Simulation summary

Formula & Symmetry & Theory & Result \\
\hline
SnSeTe & P$\bar{3}$m1, no. 164 & rVV10 & crystallographic density D$_{x}$ 5.835 g/cm3; mean nearest-neighbour distance 2.919 Å; length of lattice vector a 4.062 Å; cell length c 12.96 Å; ⟨d$_{NN}$⟩ (Sn site, 6-fold coordination) 3.109 Å \\
LuTl$_{3}$ & Pm$\bar{3}$m, no. 221 & MACE-MPA-0 (machine-learned potential) & G$_{H}$ 16.80 GPa; polycrystalline Young's modulus (Hill) 45.42 GPa; C$_{11}$ 65.51 GPa; C$_{12}$ 44.07 GPa; C$_{44}$ 22.70 GPa; VRH Poisson's ratio 0.352 \\